We ran r²SCAN+rVV10//rev-vdW-DF2 on CH3OH* → CH3O* + H* on Mo(110) already carrying 4.5 × 10¹⁴ N(CH3)2/cm² (1.12 nm² cell) (remark: the same calculation in rev-vdW-DF2 missed its lab check on clean surfaces' barriers; the layer rearranges into a higher form than its reference, and a lower one may exist) and found that its activation energy from the adsorbed reactant is 0.21 eV and its reverse activation energy relative to the separately adsorbed products is 2.07 eV.